compound  space group  system  theory  surface energy [J/m2]
(10-11)-oriented BaPd5 surface  P6/mmm  a half-occupied layer of Pd termination above Pd and BaPd2  r2SCAN  1.33
(101)-oriented UGeS surface  P4/nmm  S termination above Ge  r2SCAN  0.99